Simulation summary

crystal	symmetry	case	functional	remark	result
COOH adsorbed on Cl-precovered Ru(0001) with 5.9 Cl atoms per nm²	-	surface cell area 1.02 nm²	r²SCAN+rVV10//rev-vdW-DF2	the same calculation in rev-vdW-DF2 missed its lab check on clean surfaces	formation energy referenced to gas-phase H2O, CH4 and H2 1.48 eV; adsorption energy penalty vs. the clean surface (positive = weaker binding) 0.38 eV
amorphous oxide of Ga and Zn in the atomic ratio 2:1	-	O atom (neighbours Ga at 1.83 Å (which has 4 O), Ga at 1.87 Å (4 O), Zn at 1.94 Å (3 O); 2.61 Å from the defect) at interstitial H (charge -1; as H on metal; nearest metals Zn at 1.6 Å, Zn at 1.7 Å, Zn at 2.8 Å, Ga at 3.0 Å and Zn at 3.1 Å)	r2SCAN meta-GGA	not checked against measurements; a learned potential made the glass; usually not the lowest form at this charge; without the cell's charged background, about 0.2 eV higher per unit of positive charge; with the core hole its sign may differ	ΔEB(O 1s, initial state) with respect to the pristine-film O average 0.11 eV; ΔEB(O 1s, initial state) with respect to the same site in the defect-free cell -0.39 eV
gaseous SiCl3(NEtMe)	-	name: trichloro(ethylmethylamino)silane	G0W0@ωB97X-D3(BJ)//ωB97X-D3(BJ)	-	binding energy of occupied level 7, counted from the highest, with levels of like energy grouped 13.6 eV; binding energy of occupied level 8, counted from the highest, with levels of like energy grouped 14.2 eV; binding energy of occupied level 9, counted from the highest, with levels of like energy grouped 14.4 eV; binding energy of occupied level 10, counted from the highest, with levels of like energy grouped 14.8 eV; binding energy of occupied level 11, counted from the highest, with levels of like energy grouped 15.6 eV; binding energy of occupied level 12, counted from the highest, with levels of like energy grouped 16.4 eV
m-HfO2	-	Y at the Hf position next to W at the Hf position (YHf–WHf), charge 0, spin 1/2, about C1 symmetry, nucleus: O with 1 W at 1.93 Å and 2 Hf at 2.16 to 2.17 Å, 1.93 Å from the atom with the most spin	r²SCAN on HSE06 geometries	in a test radical the isotropic part was over 25% off the all-electron value	isotropic hyperfine interaction with the oxygen-17 nucleus -0.01 MHz; ¹⁷O anisotropic hfi parameter (A∥ − a)/2 -5.34 MHz
Zn/Zr co-substituted wurtzite AlN with cation-site fractions of 16.7% Zn and 16.7% Zr	-	(0001) epitaxial film, -2% biaxial strain, alloy modeled by one Al32Zn8Zr8N48 SQS, polarization reversal of 48 formula units along the lowest path found without constraints	r²SCAN+rVV10	-	V‡ per cation site 22.51 Å³; transition-state c/a ratio 1.654; calculated band gap (at the transition state) 1.99 eV
conversion of adsorbed NH3 and adsorbed fluorine into adsorbed NH2 and adsorbed HF on Ir(100)	-	-	harmonic transition-state theory on RPBE//rev-vdW-DF2	-	log₁₀(k_−1/s⁻¹), reverse step, per site with θ = 1 for each reacting adsorbate, T = 300 °C 3.3
alpha-cristobalite SiO2 (101) surface carrying 4.9 × 10¹⁴ single silanols/cm²	-	band of the Mo-O stretch of O bonded to Mo (one mode per cell) at the reacting site after the step O-MoOCl3* + NH3 → O-MoOCl2(NH2)* + HCl (earlier: MoOCl4 binds at O-H and loses Cl as HCl), cell area 1.6 nm²	DFT (PBEsol)	not checked against measurements; the product may have lower forms; rough, from few k-points	IR band intensity per simulation cell (sum over both field directions parallel to the surface) 130 km/mol
MgO (magnesium oxide)	Fm-3m, #225	Ni at the Mg position (NiMg), lowest-energy configuration for each charge state	r2SCAN meta-GGA	the supercell may bias an open shell's anisotropy; not checked against measurements	diagonal component of the isotropic elastic dipole tensor, P11 = P22 = P33 (charge state 0, positive for lattice expansion) -0.7 eV
a-In–Ga–Zn–O with cation ratio In:Ga:Zn = 2:3:1	-	O atom (bonded to 2 Ga and 1 Zn at 1.84 to 2.03 Å), quenched sample no. 5, free of defects	r²SCAN with semicore states	such values missed their lab check; a learned potential made the glass	¹⁷O quadrupole coupling C_Q (eQV_zz/h) 6.35 MHz
B1-phase GaN with Be occupying 8.33% and Ti occupying 8.33% of cation sites	-	no applied stress, one SQS realization with cell contents Ga40Be4Ti4N48	r²SCAN+rVV10	-	Ga effective coordination number 5.9; mean bond length around Ga 2.098 Å; Ti effective coordination number 5.3; mean bond length around Ti 2.054 Å; Be effective coordination number 3.0; mean bond length around Be 1.724 Å
amorphous Ga-Zn oxide (Ga:Zn = 5:1)	-	Ga atom (bonded to 4 O; 3.59 Å from the defect) at an O vacancy holding one H (charge -1; as H on metal; the missing O was bonded to 3 Ga; nearest metals Ga at 1.8 Å, Ga at 1.8 Å, Ga at 1.9 Å, Zn at 3.6 Å and Ga at 3.6 Å)	HSE06 on r²SCAN geometries	such values missed their lab check; a learned potential made the glass; metals trap two of the electrons	⁷¹Ga quadrupole coupling constant (C_Q) 10.1 MHz
polar Pca2₁ orthorhombic ZrO2	-	lattice-matched to the polar phase's (011) plane under -3% biaxial strain, in its own preferred orientation by energy	r²SCAN+rVV10	-	Zr effective coordination number 6.8; mean bond length around Zr 2.127 Å; O effective coordination number 3.4; mean bond length around O 2.126 Å
the gas-phase oxidative addition IrCl3 + H2O → IrH(OH)Cl3	-	-	ωB97M-V//ωB97X-D3(BJ)	this method missed its lab check on activation energies; strong spin-orbit coupling is left out	activation enthalpy ΔH‡ at 298 K for the triplet pathway from isolated reactants 65.0 kJ mol⁻¹
the aqueous equilibrium [V(H2O)6]³⁺ + H2PO4⁻ ⇌ [V(H2PO4)(H2O)5]²⁺ + H2O	-	ligand, in any protonation state: phosphate	LC-ωPBE-D3(BJ)/SMD//B3LYP-D4 with no outer waters	the same calculation in ωB97M-V/SMD missed its lab check; the method's mean absolute error on like measurements is 10.4 log units	log₁₀ K_bind (25 °C) 11.5
fluorinated α-Al2O3(0001), with 15.3 F per nm²	-	ligand transfer F* + TiCl4 → Cl* + TiFCl3, which hands Cl to a top Al atom (originally bonded to 3 O and 3 F; already with 2 Cl in place of as many F), 1.37 nm² cell	r²SCAN+rVV10	not checked against measurements	reactant adsorption energy before reaction (negative means binding) -0.36 eV
the reaction Mo(PhMe)2* + O* → Mo(PhMe)* + cyclo[C(CH3)(O)CHCHCHCHCH]* on Mo(110) precovered with 9.1 O per nm²	-	1.75 nm² cell	harmonic transition-state theory on rev-vdW-DF2	this method missed its lab check on clean surfaces' barriers; includes a transfer of charge that depends on the cell, and is probably overstated; the path may rise further; only an estimate, as no saddle converged; may be too fast, as any rise to the separated fragments isn't counted	log10(kf/s⁻¹) at 200 °C, per site at unit coverages -12.1; log10(kf/s⁻¹) at 300 °C, per site at unit coverages -7.8; log10(kf/s⁻¹) at 400 °C, per site at unit coverages -4.9
diamond cubic Si	-	Al at an interstitial site (Al_{i}), 1 × 10²⁰ cm⁻³ defects in the +2 charge state, 1 unpaired electron each, excluding scattering by free carriers	HSE06 (partly with r²SCAN force constants) + T-matrix and Boltzmann transport	the same calculation in r2SCAN missed its lab check on dopants that give free carriers; leaves out scattering by the defect's spin or reorientation	κL at 200 K 186 W/(m·K); κL at 400 K 85.6 W/(m·K); κL at 600 K 57.0 W/(m·K)
amorphous InGaZnO4 of low density (5.53 g/cm³)	-	O atom (bonded to 1 In and 2 Ga; 3.48 Å from the defect) at interstitial H (charge +1; as a hydroxyl; nearest metals In at 2.5 Å, In at 2.6 Å, Ga at 2.9 Å, In at 3.2 Å and In at 3.5 Å)	HSE06 on r²SCAN geometries	such values missed their lab check; a learned potential made the glass	¹⁷O quadrupole coupling C_Q (eQV_zz/h) 5.86 MHz
InSb-I	-	Be at the In position (BeIn)	DD-RSH-CAM + a hydrogenic model with r²SCAN's band mass	an unsure finite-size correction; spin-orbit coupling matters here, and is left out; this method missed its lab check	(-1/0) acceptor level above the valence band 0.02 eV; (-1/0) acceptor level below the conduction band 0.42 eV
the reaction Rh(cyclo[CCHCHCHCH])(cod)* → Rh(cod)* + cyclo[CCHCHCHCH]* on Rh(111)	-	cod: 1,5-cyclooctadiene	harmonic transition-state theory on rev-vdW-DF2	this method missed its lab check on barriers; an adsorbate's ring lies on the surface, and has nearly left its metal	log10(kf/s⁻¹) at 200 °C 5.7; log10(kf/s⁻¹) at 300 °C 7.0; log10(kf/s⁻¹) at 400 °C 7.9
layered hexagonal (held flat) GaN with Li on 4.17% of the cation sites and P on 4.17% of the cation sites	-	stress-free, one quasi-random Ga44Li2P2N48 cell	DFT-LDA	not checked against measurements	ΔE relative to wurtzite 449.3 meV per formula unit
otherwise H-covered 4H-SiC(0001) with bilayer steps	-	reaction CH3* + H* → CH2* + H2(g) (elimination from an adsorbed fragment; the group's H leaves with the other site's H) at two neighbouring atoms of a step's edge (C-CH3 and C-H), 2.62 nm² cell	HSE06-D3(BJ)//r²SCAN+rVV10	not checked against measurements	E_rxn to fully separated products 4.13 eV; ΔE(ads. products), pre-desorption reaction energy 4.02 eV; desorption energy of the gas-phase product 0.10 eV
(11-21) twin boundary in WC-type TaN with interstitial Al	-	area per solute atom of 0.66 nm²	r2SCAN meta-GGA	not checked against measurements; the host has moments that may be an artifact	Rice-Wang change in work of separation per solute atom, solute left in its as-cleaved position (negative if embrittling) -3.31 eV; ΔW_sep per unit area, no solute redistribution after cleavage -0.81 J m⁻²; bulk-to-free-surface segregation energy of an interstitial solute in TaN, solute left as cleaved (negative ⇒ segregation favoured) -9.02 eV
TiSi2	Fddd	free-standing 0.87 nm thick (111) film, with a the shortest axis and c the longest, 14 atomic layers, both faces Si-terminated and cut 0.28 Å above the next Si layer, with 4.4 F atoms/nm² adsorbed in an ordered layer on the top face, 300 K, current along [1-10]	r2SCAN meta-GGA	not checked against measurements	width-normalized ballistic conductance 4.03 G₀/nm; area-normalized ballistic conductance 0.359 ×10¹⁵ S/m²; (G_bal/A)/(G_bal/A)_bulk 0.578; σ/σ_bulk in the constant relaxation time approximation with τ = τ_bulk 0.309